Calculated properties

According to r2SCAN meta-GGA, MgYAl4 [Immm] has an enthalpy of formation of -0.29 eV atom⁻¹.
According to DFT (PBEsol), K2Li4LuScSb4 [C2/m] has an enthalpy of formation of -0.71 eV atom⁻¹.
At the SevenNet-0 (machine-learned potential) level, Pb2SeO4F2 [C2/c] shows an enthalpy of formation of -1.44 eV atom⁻¹.
At the HSE06 hybrid DFT level, CsBaTeF [P4/nmm] shows an enthalpy of formation of -2.25 eV atom⁻¹.
According to DFT (PBEsol), La4PS3 [I4/mmm] has an enthalpy of formation of -2.11 eV atom⁻¹.
At the DFT (PBEsol) level, Mg2Cd2S3Se [Pmmm] shows an enthalpy of formation of -0.95 eV atom⁻¹.
At the DFT-LDA level, HfZrTaSe6 [R3] (remark: doubtful: it includes the strain energy of another functional's geometry) shows an enthalpy of formation of -1.14 eV atom⁻¹.
According to PET-MAD-S 1.6 (machine-learned potential), Zr3Sc3Sn2 [Fmmm] has an enthalpy of formation of -0.44 eV atom⁻¹.